DFT results

Compound	Symmetry	System	Theory	Remark	Result
W3Ge2Si4	Fmm2	-	PBEsol	-	volume 13.9 Å³/atom
CsSi (cesium monosilicide)	Cmcm	(001) surface, thickness t = 5.8 Å	AM05	doubtful: it includes the strain energy of another functional's geometry	surface formation energy 0.30 J m⁻²
TaWS4	-	neutral tungsten-on-tantalum antisite defect in a sheet, 36-atom simulation cell	LDA	-	vertical distance between the top and bottom atoms 3.100 Å; mean outward relaxation of the nearest neighbours around the defect -0.035 Å; largest displacement magnitude among host-lattice atoms 0.045 Å
(010) Li2ScBiS4 surface	C2/m	thickness t = 9.5 Å	HSEsol	-	electron affinity (EA) 3.83 eV
(010) VTiSi2 surface	Cmmm	thickness t = 6.3 Å	LDA	-	net magnetization 0.13 μB per atom
HfTa2W3C6	Pm	-	PBE	-	volume 10.9 Å³/atom
Hg4Te3Se	P-43m	In substituting for Hg, 1 in 16	PBE	-	unit cell dimension a 6.577 Å; ⟨d⟩ from the doped site to its 4 NNs 2.832 Å; change in average atomic volume 0.668 %
(110) rock salt hafnium monocarbide surface	Fm-3m	thickness t = 4.8 Å	LDA	-	electronic density of states near the Fermi level (within about 0.2 eV) 0.491 states/eV per atom